Simulation summary

When an Al vacancy near the interface of pseudomorphic Al0.25Ga0.75N on GaN(0001) (1.0 Å into the Al0.25Ga0.75N from interface 2, the N face, (000-1), of GaN against Al0.25Ga0.75N, at a site bonded to 4 N) is calculated with hybrid DFT (HSE06) (remark: one site in one model; this method missed its lab check), the isotropic N-14 hyperfine coupling of the atom with the most spin (charge state 0) is 12.7 MHz.